DFT results

1. Ni in Fm-3m, interstitial F, ferromagnetic, most stable site, F next to 4 Ni: RPBE closest F-Ni contact 1.90 Å, distance between the F atom and the closest Ni site of the perfect lattice 1.54 Å
2. trinickel silicide (Ni<sub>3</sub>Si) in Pm-3m, one F atom captured by the Si monovacancy, F next to 12 Ni: r²SCAN closest F-Ni contact 2.51 Å, off-centre distance of fluorine from the closest ideal silicon site (vacated) 0.00 Å